DFT-r2SCAN gives Bi substituting for Pb (site 1 of 4) in triclinic Pb7S5Se2 (space group P-1, no. 2) (1 in 14) a lattice constant a of 4.259 Å, a lattice constant b of 9.514 Å, a lattice constant c of 10.46 Å, a mean distance from the doped site to its 6 nearest neighbours of 2.908 Å and a change in volume per atom of -0.182 %. DFT-r2SCAN gives Cu substituting for Ir (site 2 of 2) in hexagonal VMoIr6 (space group P-6m2, no. 187) (5.56% Cu) a lattice constant a of 5.450 Å, a lattice constant c of 4.355 Å, a mean distance from the doped site to its 12 nearest neighbours of 2.705 Å and a change in volume per atom of -0.519 %. DFT-r2SCAN predicts that Ti2W3N5 (space group P-6m2) has a lattice constant a of 2.864 Å and a lattice constant c of 14.02 Å. DFT-PBEsol predicts that hexagonal Co5Al (space group P-62m, no. 189) has a lattice constant a of 4.299 Å, a lattice constant c of 4.028 Å, a density of 8.286 g/cm³, a mean distance to the nearest neighbour of 2.465 Å and a shortest distance between two atoms of 2.460 Å. DFT-r2SCAN predicts that Pb substituting for Hf in Hf6Zr2N (space group Fm-3m) (1 in 24) has a lattice constant a of 9.035 Å, a mean distance from the doped site to its nearest neighbour of 2.835 Å and a change in volume per atom of 0.815 %. DFT-r2SCAN gives Li substituting for Mg in orthorhombic MgZn3S4 (space group Pmm2, no. 25) (1 in 4) a lattice constant a of 3.833 Å, a lattice constant b of 7.696 Å, a lattice constant c of 5.450 Å, a mean distance from the doped site to its 4 nearest neighbours of 2.380 Å and a change in volume per atom of -0.997 %. DFT-r2SCAN predicts that rhombohedral Sc4In3AlN8 (space group R3m, no. 160) has a lattice constant a of 3.199 Å and a lattice constant c of 62.06 Å. DFT-PBEsol predicts that cubic NiCd3 (space group Pm-3m, no. 221) has a lattice constant a of 4.095 Å. DFT-r2SCAN predicts that Nb substituting for Hf (site 2 of 4) in Hf7C3 (space group R-3m) (1 in 28) has a lattice constant a of 3.246 Å, a lattice constant c of 54.95 Å, a mean distance from the doped site to its 6 nearest neighbours of 2.297 Å and a change in volume per atom of -0.585 %. DFT-PBEsol gives cubic HfTiFeIr (space group F-43m, no. 216) a lattice constant a of 6.214 Å. r²SCAN+D3(BJ) predicts that Te substituting for S (site 1 of 2) in 4Hb-tantalum disulphide (space group P63/mmc, no. 194) (1 in 24) has a lattice constant a of 3.350 Å, a lattice constant c of 24.02 Å, a mean distance from the doped site to its 3 nearest neighbours of 2.773 Å and a change in volume per atom of 1.682 %. DFT-r2SCAN gives Zr substituting for Ti (site 1 of 4) in rhombohedral Ti4Pt4Ge3Si (space group R3m, no. 160) (1 in 12) a lattice constant a of 4.204 Å, a lattice constant c of 41.23 Å, a mean distance from the doped site to its 4 nearest neighbours of 2.650 Å and a change in volume per atom of 1.003 %. DFT-r2SCAN gives Co substituting for Ir (8-fold site) in tetragonal Ir2PtNiAl4 (space group P4mm, no. 99) (1 in 8) a lattice constant a of 2.938 Å, a lattice constant c of 12.18 Å, a mean distance from the doped site to its 8 nearest neighbours of 2.532 Å and a change in volume per atom of -0.905 %. DFT-r2SCAN predicts that Li substituting for Cu in chalcopyrite copper gallium ditelluride (1 in 8) has a lattice constant a of 6.059 Å, a lattice constant c of 12.02 Å, a mean distance from the doped site to its 4 nearest neighbours of 2.668 Å and a change in volume per atom of 0.919 %. DFT-r2SCAN predicts that triclinic Ag3SbS2Se2 (space group P1, no. 1) has a lattice constant a of 5.896 Å, a lattice constant b of 5.966 Å, a lattice constant c of 7.173 Å, a density of 5.393 g/cm³, a mean distance to the nearest neighbour of 2.479 Å and a mean distance from Sb to its 4 nearest neighbours of 2.460 Å. DFT-r2SCAN gives Hf substituting for In (site 2 of 3) in hexagonal Pt3In2 (space group P63/mmc, no. 194) (1 in 16) a lattice constant a of 5.610 Å, a lattice constant c of 13.88 Å, a mean distance from the doped site to its 6 nearest neighbours of 2.714 Å and a change in volume per atom of 0.236 %.